Simulation summary

DFT-r2SCAN predicts that the 105° (3 1̄ 4̄)/(1̄ 5̄ 4) asymmetric grain boundary in C54-TiSi₂ (a < b < c setting) has an excess volume per area of 0.10 Å, a shortest Si-Si distance of 2.29 Å, a shortest Si-Ti distance of 2.45 Å and a shortest Ti-Ti distance of 2.90 Å.